DFT results

Ta2WMo3N4 (P4mm), C substituting for N (site 2 of 4), 1 in 16; DFT-r2SCAN; lattice constant a 3.016 Å; lattice constant c 12.60 Å; mean distance from the doped site to its 6 nearest neighbours 2.175 Å; change in volume per atom 0.282 %
ScZn2SbO6 (R3, no. 146); M06; theoretical widest gap near the Fermi level 5.322 eV; theoretical gap between filled and empty levels 5.322 eV
Cs2LiAlCl6 (Fm-3m), Cd substituting for Al, 1 in 4; RS-DDH (remark: doubtful); net spin moment of the cell 1 μB
La2Ir4AsP3 (P-4m2, no. 115), Sn(As) center, 1/4 substitution; PET-OMAD-S (machine-learned potential); substitution energy 1.1 eV
Mo2RhNi(110) (Pmmm, no. 47), 6.6 Å thick; DFT-HSE06; work function 5.0 eV
SiC (Imm2, no. 44), V(C)⁰ center (site 2 of 3), supercell of 30 atoms; DFT-r2SCAN; density of states within about 0.4 eV of the Fermi level 0.119 states/eV per atom
GaSb (I-4m2, no. 119); DFT-r2SCAN; formation energy 0.1 eV per atom [measured: GaSb (F-43m): formation enthalpy = -0.227 eV/atom (298 K)]
ScHf3Pt2 (Pmc21), (010) surface, 8.1 Å film; BLYP (remark: doubtful: it includes the strain energy of another functional's geometry); surface energy 1.4 J/m²
NaAgC2(110) (P4/mmm, no. 123), 15.8 Å thick; TASK; electron affinity 2.8 eV
NaBeP (P-6m2, no. 187); HSE12s; theoretical band gap 1.2 eV
Ni2Al3 (I4/mmm); MACE-MPA-0 (machine-learned potential); volume 13 Å³ per atom
CuZn3Ga (Cmcm), (010) surface, 17.2 Å film; DFT-PBEsol; work function 4.3 eV